Computed values

At the hybrid DFT (HSE06) level, neutral antisite Al on the Zn sublattice in Mg6ZnAl in P-6m2, hexagonal (48-atom simulation cell) shows a DOS within ~0.4 eV of E_F of 0.337 states/eV per atom.
According to hybrid DFT (HSE06), substitutional In on the Ge site (site 4 of 8) in SnGe8Si in R3m, rhombohedral (1-in-24 replacement) has a DOS within ~0.4 eV of E_F of 0.108 states/eV per atom.
At the DFT (PBEsol) level, a neutral Mg monovacancy (10-fold site) in Mg9LaSc2 in C2/m, monoclinic (36-atom simulation cell) shows a DOS within ~0.4 eV of E_F of 0.951 states/eV per atom.
According to hybrid DFT (HSE06), neutral antisite Ni on the Sc sublattice in ScNi3B2 in Imma, orthorhombic (36-atom simulation cell) has a DOS within ~0.4 eV of E_F of 0.310 states/eV per atom.
At the DFT (PBEsol) level, substitutional Cd on the Pd site (9-fold site) in Pd3Te2 in Cmcm, orthorhombic (8.33% Cd-doped) shows a DOS within ~0.4 eV of E_F of 0.475 states/eV per atom.
At the r2SCAN+rVV10 level, a Zr substitutional in body-centered tetragonal Pa (1-in-32 replacement) shows a DOS within ~0.4 eV of E_F of 2.003 states/eV per atom.
At the TM level, a neutral Au vacancy (site 3 of 3) in Sr2Au4AgZn3 in P-4m2 (30-atom cell) shows a DOS within ~0.4 eV of E_F of 0.408 states/eV per atom.
At the DFT (r2SCAN) level, neutral antisite Fe on the B sublattice (site 1 of 2) in Fe2B2O5 in P-1, triclinic (36-atom simulation cell) shows a DOS within ~0.4 eV of E_F of 0.189 states/eV per atom, a spin polarization near the Fermi level of -99.88 %, a net spin magnetic moment per cell of 37 μ_B and a maximum atom-resolved spin moment of 3.802 μ_B.
According to DFT (PBEsol), Au4In3Sn3Sb2 in Cm, monoclinic has a DOS within ~0.4 eV of E_F of 0.405 states/eV per atom.
At the DFT-LDA level, a neutral Ti-on-Sc antisite (site 3 of 3) in Sc5Ti3N8 in R-3m (32-atom cell) shows a DOS within ~0.4 eV of E_F of 0.284 states/eV per atom.
According to HSEsol, ZrFe10Si2 in C2/m, monoclinic has a DOS within ~0.4 eV of E_F of 0.348 states/eV per atom, a spin polarization near the Fermi level of -23.61 % and a maximum atom-resolved spin moment of 3.005 μ_B.
According to DFT (PBEsol), PtNi3 in R-3m has a DOS within ~0.4 eV of E_F of 1.520 states/eV per atom, a spin polarization near the Fermi level of -49.37 %, a polycrystalline shear modulus in the Voigt-Reuss-Hill approximation of 103.8 GPa, a Hill-averaged Young's modulus of 271.9 GPa, a maximum atom-resolved spin moment of 0.663 μ_B and a Poisson's ratio (Hill) of 0.310.
At the DFT (r2SCAN) level, neutral antisite Ga on the Fe sublattice (next to 6 Co and 2 Fe) in Fe3Co3Ga2 in Pmmm, orthorhombic (32-atom simulation cell) shows a DOS within ~0.4 eV of E_F of 0.520 states/eV per atom, a spin polarization near the Fermi level of -34.95 %, a net spin magnetic moment per cell of 44.45 μ_B and a maximum atom-resolved spin moment of 2.969 μ_B.
According to DFT (PBEsol), SrAu3Ag2 in P6/mmm has a DOS within ~0.4 eV of E_F of 0.384 states/eV per atom.
According to DFT (PBEsol), substitutional Ag on the Ni site in L12 Ni3Sn in Pm-3m, cubic (1-in-24 replacement) has a DOS within ~0.4 eV of E_F of 0.664 states/eV per atom.
According to DFT (PBEsol), substitutional Ge on the Si site (next to 5 Ni and 4 Pt) in PtNi3Si2 in P4mm, tetragonal (1-in-8 replacement) has a DOS within ~0.4 eV of E_F of 0.255 states/eV per atom.
According to DFT (PBEsol), neutral antisite Zr on the Sc sublattice in ScZrZn2 in Fm-3m, cubic (32-atom simulation cell) has a DOS within ~0.4 eV of E_F of 0.822 states/eV per atom.
According to HISS, a neutral Fe monovacancy (site 1 of 2) in Fe6AlGe in P-6m2, hexagonal (24-atom simulation cell) (remark: doubtful: the cells may be in different spin or electronic states, so their differences needn't come from the stated change) has a DOS within ~0.4 eV of E_F of 0.273 states/eV per atom, a spin polarization near the Fermi level of -11.53 %, a net spin magnetic moment per cell of 48.26 μ_B and a maximum atom-resolved spin moment of 3.148 μ_B.
At the BLYP level, the neutral C interstitial in Hf2SnSb3 in P-4m2, tetragonal (24-atom simulation cell) shows a DOS within ~0.4 eV of E_F of 0.316 states/eV per atom.
According to DFT (PBEsol), Ti2Mn2Rh2GaAl in P-4m2 has a DOS within ~0.4 eV of E_F of 0.894 states/eV per atom, a spin polarization near the Fermi level of -73.97 % and a maximum atom-resolved spin moment of 1.096 μ_B.
According to DFT (PBEsol), neutral antisite Mo on the Ta sublattice in TaNbMoP3 in Amm2, orthorhombic (30-atom simulation cell) has a DOS within ~0.4 eV of E_F of 0.345 states/eV per atom.
At the r2SCAN+rVV10 level, Hf2ZrTiN4 in P4/mmm, tetragonal shows a DOS within ~0.4 eV of E_F of 0.369 states/eV per atom.
At the DFT (r2SCAN) level, substitutional Ga on the Sn site (next to 1 Ge and 3 Sn) in Sn5Ge7 in P3, trigonal (1-in-15 replacement) shows a DOS within ~0.4 eV of E_F of 0.122 states/eV per atom.
At the BLYP level, SrNbIr2Al in I-4m2, tetragonal shows a DOS within ~0.4 eV of E_F of 0.811 states/eV per atom.
According to r2SCAN+D3(BJ), substitutional K on the Na site in NaBi2 in Fd-3m, cubic (6.25% K-doped) (remark: doubtful) has a DOS within ~0.4 eV of E_F of 0.279 states/eV per atom.
At the DFT (PBEsol) level, a Ti substitutional (16-fold site) in Ta in P63/mmc, hexagonal (1-in-36 replacement) shows a DOS within ~0.4 eV of E_F of 0.807 states/eV per atom.
According to AM05, neutral antisite Zn on the Ag sublattice (next to 12 Ag, 1 Ca and 1 Zn) in CaAg11Zn in P-1, triclinic (26-atom simulation cell) has a DOS within ~0.4 eV of E_F of 0.317 states/eV per atom.
At the DFT (PBEsol) level, Pt6Ir4AlCo in Amm2, orthorhombic (remark: not the ground state) shows a DOS within ~0.4 eV of E_F of 1.248 states/eV per atom, a spin polarization near the Fermi level of -10.52 %, a maximum atom-resolved spin moment of 1.727 μ_B and a formation energy referenced to the Cmmm phases of Pt3Ir2Al and Pt3Ir2Co of 1.925 meV atom⁻¹.
At the DFT-LDA level, substitutional Sb on the S site (site 4 of 4) in V2TaMoS8 in P-6m2, hexagonal (1-in-24 replacement) shows a DOS within ~0.4 eV of E_F of 0.511 states/eV per atom, a spin polarization near the Fermi level of -6.66 %, a net spin magnetic moment per cell of 2.722 μ_B and a maximum atom-resolved spin moment of 0.721 μ_B.
According to r2SCAN-L, SrNi11AuB6 in Cm, monoclinic has a DOS within ~0.4 eV of E_F of 0.491 states/eV per atom.
At the mBEEF level, neutral antisite Ta on the vanadium sublattice in Ta2V3W in R-3m, rhombohedral (24-atom simulation cell) shows a DOS within ~0.4 eV of E_F of 0.704 states/eV per atom.
At the r2SCAN+rVV10+SOC level, HfNi4Al3 in R-3m, rhombohedral shows a DOS within ~0.4 eV of E_F of 0.492 states/eV per atom.